Simulation summary

| Formula | Symmetry | System | Method | Remark | Calculated VBM–CBM gap [eV] |
|---|---|---|---|---|---|
| GaPtZr$_{4}$ | I422, tetragonal | - | r2SCAN+SOC | - | 0.0 |
| SrSn2Te3 | Immm | (010) surface, 9.6 Å film | HSE06 | - | 1.1 |
| CoLaPoO$_{6}$ | P312, trigonal | (11$\bar{2}$0) surface plane, film 10.4 angstroms in thickness | HSE06 | - | 1.3 |
| In5NP3As | Cm | (010) surface, 6.1 Å film | LDA | - | 0.7 |
| PdCs$_{2}$H$_{2}$ | Pnnm, orthorhombic | (001) surface plane, film 8.1 angstroms in thickness | mTASK | doubtful: the result may have an error that comes from the set-up or the analysis | 2.3 |
| In2PSb | Cm | (010) surface, 6.6 Å film | HISS+SOC | - | 1.0 |
| Nb$_{3}$Sr$_{4}$SbO$_{14}$ | Cm, monoclinic | - | r2SCAN | - | 2.8 |
| SrCa2Au | P4mm | - | LDA | - | 0.0 |
| Al$_{2}$InScN$_{4}$ | C2/m, monoclinic | (010) surface plane, film 7.6 angstroms in thickness | HSE06 | - | 0.8 |
| MoTi$_{5}$ | Cmmm, orthorhombic | - | HSE06 | - | 0.0 |
| ReWTaS$_{6}$ | Cm, monoclinic | sheet, 2-layer | HSE06+D3(BJ) | - | 1.4 |
| VRh3 | P63/mmc | (0001) surface, 12.8 Å film | PBEsol | - | 0.0 |